1. CaZrP (space group No. 129): r²SCAN absolute value of the nuclear quadrupole coupling constant of zirconium 7.14 MHz, Zr NQR frequency ν_NQR (highest line) 2.14 MHz, electric field gradient Vzz at P -0.16 ×10²¹ V/m², phosphorus electric field gradient (EFG) asymmetry parameter 0.00
2. Sc2CuGe2 (space group No. 127): r²SCAN unscreened Drude plasma frequency ħω_p 3.67 eV, lowest bulk plasmon energy 16.26 eV, total solar absorptance of an opaque surface 49 %, daylight transmission at 10 nm thickness 27 %, hyperbolic bandwidth 0.00 eV, average interband ε₂ between 800 and 2500 nm 25
3. La4Rh3Zn (space group Pmm2): r²SCAN dNN(Rh–Zn) 2.66 angstrom, dNN(La–Rh) 2.72 angstrom
4. CsCl-type HfOs: r²SCAN density of states at the Fermi energy 0.13 per eV per atom